Simulation summary

Zr<sub>Te</sub> (q = 0) (next to 2 Ti and 1 Zr) in a sheet of TiZr<sub>2</sub>Te<sub>6</sub> (27-atom cell, from the pure elements) was studied in r²SCAN, where its ΔE<sub>f</sub> equals 2.67 eV. Within PBEsol, Zr<sub>2</sub>MnIn<sub>2</sub>S<sub>6</sub> (#12) (remark: not the ground state) is found to have an E<sub>f</sub> of -1.04 eV per atom.